Calculations on the reaction Ru(C2H5)Cp(CO)2* → Ru(C2H5)(CO)2* + (Cp)* on Ru(10-15) precovered with 8.9 O per nm² (in-plane cell area 1.69 nm²) with r2SCAN+rVV10//rev-vdW-DF2 (remark: the same calculation in rev-vdW-DF2 missed its lab check on clean surfaces' barriers; the layer rearranges into a higher form than its reference, and a lower one may exist; the layer has a lower arrangement that the search missed; the search may have missed a lower arrangement of the layer; DFT didn't follow the whole path) yield an E_a from the adsorbed reactant of 1.63 eV.